r²SCAN predicts that Sr₃Mg₇Zn₂ [R3̄m] has a unscreened plasma energy of free electrons of 4.01 eV, a least unscreened plasma energy over polarisations of 3.87 eV, a lowest plasmon of 9.95 eV, a plasmonic quality −ε1/ε2 at 633 nm of 1.3, a sunlight absorbed by an opaque piece of 24 % and a daylight through a 10 nm film of 39 %.
r²SCAN predicts that SrCa2LaAg4 [R-3m] has a unscreened plasma energy of free electrons of 4.15 eV, a least unscreened plasma energy over polarisations of 4.02 eV, a lowest plasmon of 10.28 eV, a sunlight absorbed by an opaque piece of 38 %, a daylight through a 10 nm film of 42 % and a width of hyperbolic range of 0.00 eV.
r²SCAN gives Sc2AgZn3 [Pmm2] a unscreened plasma energy of free electrons of 4.64 eV, a least unscreened plasma energy over polarisations of 3.61 eV, a lowest plasmon of 12.37 eV, a plasmonic quality −ε1/ε2 at 633 nm of 0.74, a sunlight absorbed by an opaque piece of 37 % and a daylight through a 10 nm film of 40 %.
r²SCAN predicts that LaMg₃Pd₂ [C2/m] has a unscreened plasma energy of free electrons of 3.82 eV, a least unscreened plasma energy over polarisations of 3.29 eV, a lowest plasmon of 10.61 eV, a plasmonic quality −ε1/ε2 at 633 nm of 1.1, a sunlight absorbed by an opaque piece of 30 % and a daylight through a 10 nm film of 38 %.
r²SCAN gives NbV₂ [P6₃/mmc] a unscreened plasma energy of free electrons of 2.62 eV, a least unscreened plasma energy over polarisations of 2.54 eV, a lowest plasmon of 10.17 eV, a sunlight absorbed by an opaque piece of 36 %, a daylight through a 10 nm film of 11 % and a width of hyperbolic range of 0.00 eV.
r²SCAN predicts that Ba₃Ir₄Ga₄ [I4̄3m] has a unscreened plasma energy of free electrons of 2.97 eV, a lowest plasmon of 11.86 eV, a plasmonic quality −ε1/ε2 at 633 nm of 0.03, a sunlight absorbed by an opaque piece of 49 %, a daylight through a 10 nm film of 37 % and a mean interband ε2 from 800 to 2500 nm of 28.
r²SCAN gives Au₄Zn₅ [C2/m] a unscreened plasma energy of free electrons of 8.17 eV, a least unscreened plasma energy over polarisations of 7.87 eV, a plasmonic quality −ε1/ε2 at 633 nm of 1.2, a sunlight absorbed by an opaque piece of 20 %, a daylight through a 10 nm film of 25 % and a width of hyperbolic range of 0.00 eV.
r²SCAN predicts that CeSn₃ [Pm3̄m] has a unscreened plasma energy of free electrons of 6.42 eV, a lowest plasmon of 13.85 eV, a plasmonic quality −ε1/ε2 at 633 nm of 0.55, a sunlight absorbed by an opaque piece of 28 %, a daylight through a 10 nm film of 17 % and a mean interband ε2 from 800 to 2500 nm of 44.
r²SCAN gives Ca₄Pt₂N [I4/mmm] a unscreened plasma energy of free electrons of 2.86 eV, a least unscreened plasma energy over polarisations of 1.94 eV, a lowest plasmon of 0.89 eV, a width of clear window above plasmon of 0.00 eV, a sunlight absorbed by an opaque piece of 62 % and a daylight through a 10 nm film of 38 %.
r²SCAN predicts that NbPdZn [Cmcm] has a unscreened plasma energy of free electrons of 5.54 eV, a least unscreened plasma energy over polarisations of 4.35 eV, a lowest plasmon of 13.82 eV, a plasmonic quality −ε1/ε2 at 633 nm of 0.65, a sunlight absorbed by an opaque piece of 34 % and a daylight through a 10 nm film of 25 %.
r²SCAN predicts that La3Ag9Ga2 [Immm] has a unscreened plasma energy of free electrons of 3.17 eV, a least unscreened plasma energy over polarisations of 2.48 eV, a lowest plasmon of 10.18 eV, a plasmonic quality −ε1/ε2 at 633 nm of 0.69, a sunlight absorbed by an opaque piece of 33 % and a daylight through a 10 nm film of 30 %.
r²SCAN predicts that CaLa₂Cu [P4/mmm] has a unscreened plasma energy of free electrons of 3.19 eV, a least unscreened plasma energy over polarisations of 2.75 eV, a lowest plasmon of 9.96 eV, a plasmonic quality −ε1/ε2 at 633 nm of 0.53, a sunlight absorbed by an opaque piece of 39 % and a daylight through a 10 nm film of 37 %.
r²SCAN predicts that Hf₄MoZn₃ [P4/mmm] has a unscreened plasma energy of free electrons of 3.52 eV, a least unscreened plasma energy over polarisations of 2.54 eV, a lowest plasmon of 16.39 eV, a sunlight absorbed by an opaque piece of 45 %, a daylight through a 10 nm film of 22 % and a width of hyperbolic range of 0.00 eV.
r²SCAN predicts that HfTaSb [I4/mmm] has a unscreened plasma energy of free electrons of 3.40 eV, a least unscreened plasma energy over polarisations of 2.46 eV, a lowest plasmon of 19.00 eV, a sunlight absorbed by an opaque piece of 47 %, a daylight through a 10 nm film of 22 % and a width of hyperbolic range of 0.00 eV.
r²SCAN predicts that Au6Zn8Sn [R-3] has a unscreened plasma energy of free electrons of 5.27 eV, a least unscreened plasma energy over polarisations of 4.68 eV, a lowest plasmon of 11.24 eV, a plasmonic quality −ε1/ε2 at 633 nm of 0.62, a sunlight absorbed by an opaque piece of 29 % and a daylight through a 10 nm film of 21 %.
r²SCAN gives MgTiCu₄Zn₂ [P4/mmm] a unscreened plasma energy of free electrons of 4.46 eV, a least unscreened plasma energy over polarisations of 4.31 eV, a lowest plasmon of 13.52 eV, a sunlight absorbed by an opaque piece of 41 %, a daylight through a 10 nm film of 28 % and a width of hyperbolic range of 0.00 eV.
r²SCAN predicts that Ti3MoCo2 [P4/mmm] has a unscreened plasma energy of free electrons of 3.80 eV, a least unscreened plasma energy over polarisations of 1.61 eV, a lowest plasmon of 13.96 eV, a sunlight absorbed by an opaque piece of 40 %, a daylight through a 10 nm film of 17 % and a width of hyperbolic range of 0.00 eV.
r²SCAN predicts that Pd₄B [I4₁/amd] has a unscreened plasma energy of free electrons of 5.11 eV, a least unscreened plasma energy over polarisations of 5.04 eV, a plasmonic quality −ε1/ε2 at 633 nm of 0.42, a sunlight absorbed by an opaque piece of 36 %, a daylight through a 10 nm film of 26 % and a width of hyperbolic range of 0.00 eV.
r²SCAN gives La₂MgPd₄Sn₃ [P4̄m2] a unscreened plasma energy of free electrons of 3.70 eV, a least unscreened plasma energy over polarisations of 3.00 eV, a lowest plasmon of 11.51 eV, a plasmonic quality −ε1/ε2 at 633 nm of 0.19, a sunlight absorbed by an opaque piece of 42 % and a daylight through a 10 nm film of 38 %.
r²SCAN gives Pd7AgP2 [I4/mmm] a unscreened plasma energy of free electrons of 4.21 eV, a least unscreened plasma energy over polarisations of 4.11 eV, a plasmonic quality −ε1/ε2 at 633 nm of 0.23, a sunlight absorbed by an opaque piece of 39 %, a daylight through a 10 nm film of 31 % and a width of hyperbolic range of 0.00 eV.
r²SCAN gives ordered PdIn₀.₂₅Al₀.₇₅ [R3] a unscreened plasma energy of free electrons of 4.46 eV, a lowest plasmon of 16.83 eV, a plasmonic quality −ε1/ε2 at 633 nm of 0.21, a sunlight absorbed by an opaque piece of 42 %, a daylight through a 10 nm film of 29 % and a width of hyperbolic range of 0.00 eV.
r²SCAN predicts that Mg₂TaAlB₈ [P6/mmm] has a unscreened plasma energy of free electrons of 5.12 eV, a least unscreened plasma energy over polarisations of 3.11 eV, a plasmonic quality −ε1/ε2 at 633 nm of 0.11, a sunlight absorbed by an opaque piece of 46 %, a daylight through a 10 nm film of 36 % and a width of hyperbolic range of 0.00 eV.
r²SCAN predicts that Ca5Au2Zn [I4/mcm] has a unscreened plasma energy of free electrons of 3.16 eV, a least unscreened plasma energy over polarisations of 3.00 eV, a lowest plasmon of 10.45 eV, a plasmonic quality −ε1/ε2 at 633 nm of 1.1, a sunlight absorbed by an opaque piece of 28 % and a daylight through a 10 nm film of 44 %.
r²SCAN gives BaAg4In6 [P-6m2] a unscreened plasma energy of free electrons of 4.50 eV, a least unscreened plasma energy over polarisations of 4.15 eV, a lowest plasmon of 10.17 eV, a plasmonic quality −ε1/ε2 at 633 nm of 0.74, a sunlight absorbed by an opaque piece of 25 % and a daylight through a 10 nm film of 19 %.
r²SCAN predicts that Mn₂RhGe [F4̄3m] has a unscreened plasma energy of free electrons of 4.30 eV, a lowest plasmon of 17.44 eV, a sunlight absorbed by an opaque piece of 50 %, a daylight through a 10 nm film of 29 % and a mean interband ε2 from 800 to 2500 nm of 22.
r²SCAN gives Ba₃InGaSi₂ [Imm2] a unscreened plasma energy of free electrons of 2.16 eV, a least unscreened plasma energy over polarisations of 0.68 eV, a lowest plasmon of 10.46 eV, a sunlight absorbed by an opaque piece of 59 %, a daylight through a 10 nm film of 31 % and a width of hyperbolic range of 0.27 eV.
r²SCAN gives SmRh₂Ge₂ [I4/mmm] a unscreened plasma energy of free electrons of 4.12 eV, a least unscreened plasma energy over polarisations of 3.40 eV, a lowest plasmon of 15.19 eV, a plasmonic quality −ε1/ε2 at 633 nm of 0.03, a sunlight absorbed by an opaque piece of 45 % and a daylight through a 10 nm film of 32 %.
r²SCAN gives Tm₃Cu₄Si₄ [Immm] a unscreened plasma energy of free electrons of 3.24 eV, a least unscreened plasma energy over polarisations of 2.50 eV, a lowest plasmon of 16.37 eV, a sunlight absorbed by an opaque piece of 51 %, a daylight through a 10 nm film of 25 % and a width of hyperbolic range of 0.00 eV.
r²SCAN gives Mg₁₄AgIn [P4/mmm] a unscreened plasma energy of free electrons of 6.73 eV, a least unscreened plasma energy over polarisations of 6.61 eV, a lowest plasmon of 10.91 eV, a plasmonic quality −ε1/ε2 at 633 nm of 3.0, a sunlight absorbed by an opaque piece of 11 % and a daylight through a 10 nm film of 24 %.
r²SCAN gives Mn2Si [P63/mmc] a unscreened plasma energy of free electrons of 4.39 eV, a least unscreened plasma energy over polarisations of 3.95 eV, a lowest plasmon of 19.97 eV, a plasmonic quality −ε1/ε2 at 633 nm of 0.01, a sunlight absorbed by an opaque piece of 44 % and a daylight through a 10 nm film of 27 %.
r²SCAN gives AgIr2S4 [Fd-3m] a unscreened plasma energy of free electrons of 2.10 eV, a lowest plasmon of 21.28 eV, a sunlight absorbed by an opaque piece of 67 %, a daylight through a 10 nm film of 53 % and a mean interband ε2 from 800 to 2500 nm of 6.5.
r²SCAN predicts that Ir5ZnGa4 [P4/mmm] has a unscreened plasma energy of free electrons of 5.04 eV, a least unscreened plasma energy over polarisations of 4.76 eV, a lowest plasmon of 19.90 eV, a sunlight absorbed by an opaque piece of 46 %, a daylight through a 10 nm film of 28 % and a width of hyperbolic range of 0.00 eV.